First-principles data

ordered ZnS0.5Se0.5(0 1 0) surface [Cm], 7.8 Å film
functional: GGA-PBEsol
nearest-neighbor distance averaged over all atoms: 2.303 Å
slab thickness d between the centres of the outermost atoms: 6.330 Å
shortest interatomic distance: 2.251 Å